Relaxed structures from a DFT study of the Ga vacancy at the As core of the Frank partial of vacancy type in GaAs (F-43m)

They can include metastable forms and reference structures, such as a clean host or a free molecule. Learned potentials proposed many of the starting structures, and made any amorphous part.

The defect in the dipole's cell (As308Ga307, charge -3), relaxed in r2SCAN:
615
Lattice="21.3215 -21.2769 -1.8854 20.0624 21.2769 1.9412 0 0 16.0337" pbc="T T T"
Ga 10.27 -3.594 -0.056
Ga 26.321 -11.064 0.032
As 26.306 -8.598 0.037
Ga 28.551 -7.618 0.018
As 33.073 -7.441 0.045
Ga 7.86 -6.634 0.039
As 21.71 -5.311 0.048
As 28.513 -5.206 0.028
As 14.837 -4.94 0.05
Ga 24.011 -4.549 0.041
As 7.905 -4.177 0.024
Ga 30.555 -3.878 0.041
Ga 3.347 -2.965 0.028
As 24.097 -2.113 0.038
Ga 29.537 -1.698 0.04
Ga 26.358 -1.225 0.025
As 3.487 -0.487 0.04
As 37.705 -0.349 0.05
As 19.106 -18.34 0.091
Ga 21.501 -17.586 0.093
As 21.6 -15.121 0.073
Ga 23.974 -14.358 0.061
Ga 16.953 -14.097 0.076
As 23.991 -11.888 0.052
As 17.008 -11.631 0.066
Ga 19.358 -10.947 0.063
Ga 12.431 -10.392 0.074
As 19.384 -8.496 0.057
As 12.445 -7.941 0.083
Ga 21.71 -7.758 0.051
Ga 14.812 -7.369 0.053
Ga 35.272 -6.255 0.06
Ga 17.181 -4.308 0.052
As 35.277 -3.725 0.056
Ga 37.634 -2.846 0.058
As 17.222 -1.891 0.075
Ga 19.537 -1.165 0.058
As 12.48 2.003 0.28
Ga 9.601 7.517 1.757
Ga 7.477 3.508 1.937
As 7.449 6.12 1.934
As 14.078 7.668 1.933
As 9.569 10.012 1.883
Ga 11.69 11.34 1.922
Ga 27.529 -14.34 2.012
As 27.508 -11.82 2.04
Ga 29.719 -10.64 2.014
As 29.776 -8.164 2.04
Ga 25.167 -7.78 2.042
As 8.961 -7.562 2.049
As 25.156 -5.324 2.042
As 11.32 -4.459 2.049
Ga 27.413 -4.388 2.032
As 31.889 -4.263 2.048
Ga 13.713 -3.989 2.017
As 4.49 -3.854 2.031
Ga 6.877 -3.184 2.04
As 27.724 -1.954 2.034
As 13.619 -1.581 1.994
Ga 22.982 -1.251 2.044
Ga 16.015 -1.026 2.041
As 7.139 -0.703 2.035
As 34.064 -0.296 2.043
Ga 4.811 0.304 2.021
Ga 31.872 0.998 2.032
As 22.982 1.177 2.042
As 16.154 1.364 2.047
Ga 25.287 1.953 2.033
Ga 18.438 2.098 2.037
As 5 2.797 2.009
As 32.154 3.481 2.023
Ga 34.54 4.038 2.024
As 25.295 4.36 2.025
As 18.508 4.529 2.042
Ga 27.639 4.928 2.021
Ga 20.795 5.297 2.029
As 34.655 6.524 2.012
As 27.724 7.361 2.007
As 20.838 7.739 2
Ga 30.102 7.869 2.008
Ga 23.149 8.474 2.002
Ga 16.309 8.573 1.985
As 30.126 10.324 1.998
As 23.183 10.918 1.986
As 16.307 11.026 1.962
Ga 25.521 11.601 1.99
Ga 18.604 11.862 1.974
As 25.558 14.044 1.976
As 18.633 14.322 1.96
Ga 20.969 15.1 1.969
As 21.037 17.559 1.959
As 22.684 -18.411 2.102
Ga 17.94 -17.487 2.094
As 25.156 -15.165 2.066
As 18.072 -15.008 2.079
Ga 20.441 -14.281 2.077
As 20.493 -11.815 2.065
As 13.551 -11.329 2.067
Ga 22.837 -11.056 2.056
Ga 15.904 -10.707 2.068
As 22.852 -8.594 2.052
As 15.925 -8.258 2.063
Ga 18.272 -7.611 2.059
Ga 11.309 -6.936 2.054
Ga 31.895 -6.779 2.051
As 18.288 -5.175 2.057
Ga 20.604 -4.451 2.052
Ga 34.051 -2.928 2.053
As 20.675 -2.014 2.051
Ga 38.95 0.457 2.052
Ga 13.822 5.263 2.179
As 11.384 4.859 2.547
As 12.659 1.57 3.293
As 10.87 6.949 3.756
Ga 12.921 8.304 3.932
As 12.9 10.738 3.942
As 19.963 20.875 3.948
Ga 26.31 -11.067 4.045
As 26.299 -8.598 4.049
As 12.448 -7.926 4.033
Ga 28.529 -7.591 4.036
As 28.502 -5.188 4.044
As 14.819 -4.892 4.039
Ga 24.015 -4.553 4.048
Ga 30.553 -3.875 4.049
Ga 3.348 -2.963 4.027
As 24.097 -2.116 4.049
As 17.209 -1.877 4.027
Ga 29.534 -1.696 4.024
Ga 19.527 -1.156 4.036
Ga 26.359 -1.231 4.046
As 3.488 -0.484 4
Ga 1.159 0.394 3.996
As 30.531 0.502 4.04
Ga 35.357 0.523 4.038
As 26.394 1.15 4.045
Ga 21.829 2.018 4.036
Ga 14.907 2.124 4.01
As 8.594 2.608 4.048
As 35.616 3.055 4.033
Ga 3.771 3.63 3.981
As 28.732 4.119 4.044
As 21.902 4.452 4.037
Ga 31.12 4.484 4.039
Ga 24.207 5.19 4.044
Ga 17.386 5.337 4.048
As 31.213 6.941 4.017
Ga 33.578 7.489 4.019
As 24.27 7.62 4.005
As 17.433 7.776 4.001
Ga 26.608 8.277 3.99
Ga 19.722 8.577 4.007
As 26.643 10.709 3.987
As 19.744 11.029 3.983
Ga 29.017 11.259 3.998
Ga 15.132 11.78 3.963
Ga 22.066 11.789 3.988
As 22.112 14.244 3.975
As 15.149 14.26 3.953
Ga 24.463 14.959 3.982
Ga 17.463 15.133 3.962
As 17.498 17.603 3.952
Ga 19.867 18.399 3.958
As 19.107 -18.341 4.102
Ga 21.502 -17.587 4.105
As 21.6 -15.122 4.084
Ga 23.972 -14.359 4.072
Ga 16.953 -14.102 4.081
As 23.984 -11.889 4.064
As 17.009 -11.637 4.069
Ga 19.359 -10.948 4.068
Ga 12.439 -10.378 4.054
As 19.386 -8.497 4.061
Ga 21.713 -7.76 4.056
As 33.074 -7.458 4.057
Ga 14.807 -7.332 4.057
Ga 7.859 -6.636 4.058
Ga 35.271 -6.261 4.067
As 21.712 -5.313 4.053
Ga 17.172 -4.295 4.054
As 7.901 -4.174 4.061
As 35.276 -3.73 4.055
Ga 37.632 -2.847 4.066
Ga 12.686 -0.642 4.133
As 37.704 -0.349 4.054
Ga 8.245 0.124 4.137
As 19.526 1.274 4.06
As 15.127 4.517 4.085
Ga 10.268 -3.621 4.16
Ga 11.095 3.179 4.277
As 10.346 -1.215 4.806
Ga 28.608 1.828 4.799
Ga 9.587 7.339 5.83
As 7.378 6.13 5.919
As 9.601 9.891 5.865
Ga 11.687 11.314 5.942
Ga 29.732 -10.669 5.987
As 29.778 -8.185 6.025
As 4.467 -3.854 6.039
As 20.645 -2.021 6.047
As 27.74 -1.949 6.047
Ga 22.957 -1.26 6.046
Ga 4.664 0.332 6.027
Ga 31.93 0.877 6.041
As 22.929 1.168 6.037
Ga 25.209 1.912 6.034
As 4.956 2.812 6
As 32.151 3.418 6.03
Ga 7.402 3.57 6.004
Ga 34.525 4.029 6.034
As 25.335 4.342 6.029
Ga 27.664 5.062 6.026
Ga 20.791 5.288 6.044
As 34.654 6.516 6.025
As 14 7.525 5.967
As 27.711 7.459 6.013
As 20.856 7.732 6.006
Ga 30.107 7.889 6.015
Ga 16.247 8.508 5.999
Ga 23.163 8.478 6.008
As 30.135 10.34 6.004
As 23.187 10.919 5.993
As 16.282 10.979 5.974
Ga 25.53 11.584 5.998
Ga 18.585 11.839 5.983
As 25.561 14.034 5.989
As 18.623 14.305 5.969
Ga 20.963 15.093 5.975
As 21.036 17.555 5.964
As 22.692 -18.409 6.116
Ga 17.936 -17.485 6.101
As 25.157 -15.16 6.085
As 18.071 -15.006 6.088
Ga 20.44 -14.279 6.086
Ga 27.529 -14.338 6.066
As 20.492 -11.814 6.074
As 27.508 -11.822 6.051
As 13.541 -11.309 6.071
Ga 22.835 -11.054 6.069
Ga 15.902 -10.715 6.067
As 22.851 -8.592 6.062
As 15.922 -8.269 6.051
Ga 25.166 -7.779 6.055
As 8.975 -7.577 6.058
Ga 18.269 -7.616 6.062
Ga 11.358 -7.08 6.068
Ga 31.892 -6.781 6.054
As 25.156 -5.323 6.053
As 18.283 -5.181 6.053
As 11.41 -4.658 6.066
Ga 20.598 -4.456 6.053
Ga 27.411 -4.381 6.05
As 31.887 -4.261 6.055
Ga 13.747 -4 6.069
Ga 6.836 -3.163 6.057
Ga 34.065 -2.946 6.06
As 13.842 -1.567 6.094
Ga 16.184 -1.012 6.066
As 6.919 -0.642 6.074
As 34.122 -0.328 6.051
Ga 38.956 0.455 6.06
As 16.04 1.389 6.091
Ga 18.367 2.111 6.063
As 18.494 4.538 6.069
Ga 13.894 5.063 6.1
As 12.106 3.424 6.464
As 10.374 -1.184 7.33
Ga 28.607 1.83 7.272
As 10.713 6.885 7.901
Ga 28.547 -7.617 8.044
As 28.511 -5.205 8.048
As 14.848 -4.96 8.049
As 7.915 -4.174 8.04
Ga 10.279 -3.609 7.969
Ga 3.35 -2.959 8.044
As 24.095 -2.113 8.047
Ga 26.356 -1.225 8.037
Ga 8.321 0.215 7.958
Ga 1.156 0.396 8.034
As 30.528 0.504 8.039
As 26.392 1.156 8.028
As 19.564 1.26 8.035
Ga 21.857 2.014 8.049
As 35.615 3.052 8.038
Ga 3.784 3.637 8.008
As 28.731 4.125 8.013
As 21.914 4.449 8.043
Ga 31.12 4.485 8.018
Ga 24.216 5.189 8.018
As 31.213 6.942 8.017
Ga 33.574 7.503 8.022
As 24.27 7.619 8.017
As 17.452 7.781 7.999
Ga 12.841 8.204 7.963
Ga 26.608 8.272 8.035
Ga 19.739 8.581 8.002
As 12.877 10.672 7.954
As 26.64 10.704 8.013
As 19.749 11.03 7.988
Ga 29.012 11.249 8.009
Ga 15.11 11.755 7.97
Ga 22.07 11.79 7.994
As 15.14 14.246 7.961
As 22.109 14.245 7.982
Ga 24.458 14.957 7.986
Ga 17.458 15.126 7.969
As 17.498 17.6 7.959
Ga 19.872 18.401 7.966
As 19.984 20.879 7.956
As 19.102 -18.339 8.107
Ga 21.495 -17.582 8.111
As 21.6 -15.119 8.093
Ga 23.972 -14.353 8.093
Ga 16.954 -14.095 8.089
As 23.987 -11.885 8.074
As 17.008 -11.63 8.076
Ga 26.317 -11.065 8.066
Ga 19.358 -10.947 8.077
Ga 12.433 -10.397 8.089
As 26.304 -8.598 8.059
As 19.383 -8.496 8.067
As 12.449 -7.946 8.095
Ga 21.71 -7.758 8.065
As 33.071 -7.452 8.063
Ga 14.819 -7.385 8.059
Ga 7.866 -6.638 8.055
Ga 35.27 -6.261 8.078
As 21.708 -5.311 8.058
Ga 24.01 -4.55 8.054
Ga 17.189 -4.318 8.066
Ga 30.551 -3.875 8.058
As 35.275 -3.73 8.072
Ga 37.632 -2.849 8.075
As 17.237 -1.902 8.082
Ga 29.533 -1.696 8.057
Ga 19.549 -1.17 8.071
Ga 12.712 -0.587 8.061
As 3.487 -0.477 8.054
As 37.702 -0.351 8.065
Ga 35.355 0.521 8.062
As 8.593 2.809 8.052
As 15.12 4.53 8.142
Ga 17.388 5.348 8.091
Ga 14.971 2.122 8.202
Ga 10.765 4.386 8.23
As 12.62 1.74 8.829
Ga 9.5 7.554 9.877
As 9.542 10.023 9.927
Ga 27.408 -4.383 10.048
As 4.499 -3.844 10.045
Ga 6.89 -3.17 10.043
As 27.72 -1.949 10.049
As 13.701 -1.722 10.05
As 7.159 -0.666 10.029
Ga 4.807 0.308 10.034
Ga 31.871 0.999 10.048
Ga 25.294 1.953 10.047
As 4.973 2.806 10.033
As 32.154 3.482 10.039
Ga 34.54 4.038 10.04
As 25.296 4.36 10.043
Ga 27.64 4.928 10.038
As 7.384 6.155 9.982
As 34.656 6.524 10.027
As 27.726 7.36 10.024
As 14.091 7.656 9.971
As 20.849 7.74 10.017
Ga 30.104 7.865 10.024
Ga 23.158 8.477 10.018
Ga 16.332 8.575 9.997
As 30.128 10.319 10.013
As 23.188 10.921 10.002
As 16.305 11.024 9.98
Ga 11.691 11.327 9.954
Ga 25.526 11.604 10.006
Ga 18.606 11.861 9.989
As 25.563 14.049 9.993
As 18.633 14.32 9.977
Ga 20.972 15.102 9.985
As 21.039 17.561 9.975
As 22.675 -18.411 10.118
Ga 17.939 -17.486 10.111
As 25.153 -15.165 10.1
As 18.07 -15.006 10.096
Ga 20.439 -14.28 10.097
Ga 27.526 -14.337 10.111
As 20.49 -11.814 10.083
As 27.503 -11.819 10.078
As 13.552 -11.333 10.083
Ga 22.834 -11.055 10.079
Ga 15.907 -10.714 10.083
Ga 29.715 -10.64 10.079
As 22.849 -8.592 10.07
As 15.928 -8.268 10.076
As 29.774 -8.163 10.064
Ga 25.163 -7.777 10.063
As 8.961 -7.574 10.064
Ga 18.275 -7.619 10.074
Ga 11.31 -6.958 10.07
Ga 31.893 -6.778 10.069
As 25.152 -5.321 10.058
As 18.295 -5.183 10.072
As 11.324 -4.481 10.071
Ga 20.609 -4.455 10.067
As 31.888 -4.262 10.061
Ga 13.736 -4.11 10.054
Ga 34.05 -2.927 10.069
As 20.685 -2.018 10.066
Ga 22.99 -1.252 10.059
Ga 16.075 -1.07 10.078
As 34.062 -0.296 10.059
Ga 38.944 0.457 10.066
As 22.991 1.176 10.053
As 16.261 1.32 10.087
Ga 18.522 2.092 10.065
Ga 7.405 3.564 10.063
As 18.533 4.523 10.075
Ga 20.817 5.299 10.05
Ga 13.985 5.257 10.169
As 11.574 4.725 10.627
As 12.783 1.459 11.377
As 10.861 6.862 11.76
Ga 3.344 -2.967 12.041
Ga 29.534 -1.695 12.039
As 3.477 -0.488 12.005
Ga 1.152 0.394 12.006
Ga 15.051 2.121 12.025
As 35.615 3.056 12.049
Ga 3.757 3.631 12.024
As 31.213 6.939 12.035
Ga 33.578 7.486 12.035
As 24.272 7.62 12.023
As 17.439 7.777 12.018
Ga 12.912 8.262 11.973
Ga 26.609 8.275 12.007
Ga 19.728 8.579 12.021
As 12.896 10.708 11.962
As 26.642 10.707 12.004
As 19.747 11.031 11.999
Ga 29.017 11.249 12.013
Ga 15.127 11.768 11.985
Ga 22.07 11.792 12.003
As 22.116 14.249 11.991
As 15.146 14.252 11.969
Ga 24.47 14.964 11.999
Ga 17.46 15.128 11.979
As 17.495 17.6 11.967
Ga 19.864 18.398 11.974
As 19.956 20.875 11.961
As 19.106 -18.34 12.119
Ga 21.501 -17.589 12.127
As 21.598 -15.123 12.105
Ga 23.97 -14.361 12.105
Ga 16.952 -14.102 12.099
As 23.981 -11.89 12.086
As 17.007 -11.637 12.089
Ga 26.306 -11.063 12.079
Ga 19.357 -10.949 12.088
Ga 12.439 -10.387 12.071
As 26.296 -8.594 12.069
As 19.385 -8.498 12.081
As 12.45 -7.937 12.052
Ga 21.711 -7.759 12.076
Ga 28.525 -7.583 12.056
As 33.076 -7.457 12.067
Ga 14.817 -7.369 12.085
Ga 7.857 -6.646 12.067
Ga 35.272 -6.259 12.082
As 21.712 -5.313 12.073
As 28.498 -5.182 12.059
As 14.84 -4.939 12.083
Ga 24.014 -4.55 12.066
Ga 17.188 -4.319 12.078
As 7.896 -4.186 12.065
Ga 30.552 -3.875 12.063
As 35.276 -3.728 12.07
Ga 37.633 -2.846 12.082
As 24.099 -2.114 12.068
As 17.241 -1.903 12.065
Ga 19.553 -1.166 12.061
Ga 26.36 -1.229 12.065
Ga 12.702 -0.811 12.121
As 37.703 -0.348 12.071
As 30.531 0.503 12.057
Ga 35.356 0.523 12.055
As 26.393 1.152 12.065
As 19.574 1.263 12.09
Ga 21.864 2.016 12.059
As 8.597 2.582 12.073
As 28.732 4.119 12.062
As 15.137 4.515 12.147
As 21.909 4.451 12.063
Ga 31.12 4.483 12.056
Ga 24.212 5.191 12.065
Ga 17.401 5.338 12.075
Ga 10.263 -3.644 12.18
Ga 8.231 0.105 12.155
Ga 11.136 3.001 12.344
As 10.333 -1.236 12.811
Ga 28.608 1.828 12.819
As 9.63 9.849 13.885
Ga 29.749 -10.675 13.994
As 29.782 -8.187 14.032
Ga 4.648 0.317 14.033
As 4.959 2.792 14.01
As 32.151 3.418 14.048
Ga 27.665 5.061 14.045
As 7.427 6.078 13.965
As 34.653 6.516 14.042
Ga 9.679 7.258 13.987
As 14.002 7.518 14.002
As 27.71 7.457 14.032
As 20.853 7.733 14.024
Ga 30.106 7.886 14.032
Ga 16.233 8.507 14.01
Ga 23.161 8.477 14.025
As 30.134 10.336 14.023
As 23.185 10.917 14.01
As 16.285 10.98 13.991
Ga 11.686 11.312 13.964
Ga 25.527 11.58 14.014
Ga 18.585 11.839 13.998
As 25.558 14.03 14.005
As 18.623 14.306 13.985
Ga 20.962 15.092 13.99
As 21.033 17.554 13.978
As 22.697 -18.411 14.132
Ga 17.937 -17.486 14.12
As 25.173 -15.171 14.101
As 18.068 -15.006 14.107
Ga 27.561 -14.361 14.086
Ga 20.436 -14.28 14.105
As 20.489 -11.814 14.093
As 27.522 -11.833 14.064
As 13.54 -11.31 14.091
Ga 22.832 -11.053 14.087
Ga 15.902 -10.72 14.092
As 22.85 -8.591 14.081
As 15.924 -8.276 14.087
Ga 25.163 -7.773 14.073
As 8.97 -7.578 14.074
Ga 18.27 -7.62 14.086
Ga 11.355 -7.087 14.083
Ga 31.893 -6.78 14.065
As 25.155 -5.318 14.072
As 18.287 -5.186 14.084
As 11.406 -4.669 14.087
Ga 20.602 -4.458 14.077
Ga 27.41 -4.378 14.068
As 31.888 -4.259 14.068
Ga 13.744 -4.019 14.09
As 4.45 -3.873 14.053
Ga 6.816 -3.199 14.061
Ga 34.066 -2.945 14.076
As 20.652 -2.024 14.079
As 27.742 -1.947 14.066
As 13.844 -1.591 14.115
Ga 22.963 -1.261 14.07
Ga 16.184 -1.021 14.08
As 6.877 -0.705 14.055
As 34.124 -0.327 14.068
Ga 38.957 0.455 14.076
Ga 31.931 0.877 14.058
As 22.936 1.167 14.07
As 16.088 1.382 14.111
Ga 25.214 1.912 14.06
Ga 18.402 2.113 14.076
Ga 7.433 3.486 14.109
Ga 34.525 4.029 14.052
As 25.337 4.341 14.051
As 18.487 4.542 14.102
Ga 13.804 5.034 14.141
Ga 20.785 5.29 14.066
As 11.714 3.768 14.558
As 10.314 -1.187 15.333
Ga 28.609 1.83 15.293
As 10.945 6.703 15.947
Ga 12.636 -0.436 15.953
Ga 8.18 0.204 15.959
As 8.69 2.624 16.031
Ga 3.797 3.62 16.026
As 28.732 4.125 16.032
Ga 31.121 4.485 16.037
Ga 24.211 5.189 16.036
As 31.212 6.943 16.036
Ga 33.573 7.502 16.04
As 24.266 7.618 16.035
As 17.441 7.795 16.015
Ga 12.789 8.275 15.969
Ga 19.728 8.582 16.019
As 12.908 10.723 15.966
As 26.636 10.702 16.03
As 19.744 11.03 16.005
Ga 29.008 11.249 16.025
Ga 15.124 11.785 15.986
Ga 22.064 11.786 16.011
As 22.101 14.237 15.999
As 15.151 14.268 15.976
Ga 24.448 14.945 16.003
Ga 17.464 15.139 15.986
As 17.503 17.609 15.975
Ga 19.874 18.405 15.983
As 19.987 20.881 15.972
Ga 1.162 0.394 16.051
As 30.53 0.503 16.057
Ga 35.358 0.521 16.08
As 26.395 1.155 16.054
As 19.551 1.264 16.069
Ga 21.846 2.014 16.075
Ga 14.91 2.175 16.141
As 35.615 3.052 16.056
As 21.909 4.449 16.062
Ga 17.334 5.366 16.106
Ga 26.604 8.271 16.052
As 15.06 4.575 16.182
